Computed values

compound  symmetry  case  method  remark  result
Hf(NEtMe)4 adsorbed on amorphous InGaZnO4 with 6.9 OH per nm²  -  coverage 0.43 per nm², reacted: HfC12H33N4 (with H from the surface, on Ga and O)  rev-vdW-DF2//r²SCAN+rVV10  not checked against measurements; one small patch, and a learned potential made the glass; the surface is metastable, as it has a lower form; other products may be lower  adsorption energy with surface reaction, referenced to the gas-phase molecule (exothermic negative) -3.26 eV
α-quartz SiO2  P3221  Ge on Si's site next to N on O's site, charge -1, atom: Ge with 1 N at 1.72 Å and 3 O at 1.78 to 1.79 Å, part of the defect  r²SCAN ΔSCF  such values missed their lab check  ΔEB(Ge 2p) relative to Ge_Si (q = 0) -2.34 eV; initial-state contribution to the Ge 2p core-level shift relative to substitutional Ge on the Si site in charge state 0 -2.11 eV; final-state screening term in ΔEB(Ge 2p) relative to Ge_Si(q = 0) -0.23 eV
(CH3)2NNH2* → CH3N(CH2)NH2* + H* on Mo(110) already carrying 1.8 × 10¹⁴ CH2CHCHCH2/cm²  -  cell cross-section 1.12 nm^2  RPBE//rev-vdW-DF2  -  activation energy (Ea) relative to the adsorbed reactant state 0.48 eV; ETS(covered) − ETS(clean), both relative to the gas phase 0.36 eV
wurtzite zinc(II) oxide  #186  Cu_Zn–N_O center, charge 0, spin 1, about C1 symmetry, nucleus: O with 4 Zn at 1.98 to 1.99 Å, 3.75 Å from the atom with the most spin  HSE06  -  atomic p spin population ρp (PAW sphere) 0.027 electrons